First-principles data

## Co(acac)2 adsorbed on Si-terminated CoSi2(111) precovered with 8.1 H per nm², 1.49 nm² cell, acac: acetylacetonate
rev-vdW-DF2 results
remark: the layer has a lower arrangement that the search missed
d_max(Co-O) within the adsorbate: 2.09 Å
d_max(C-O) within the adsorbate: 1.48 Å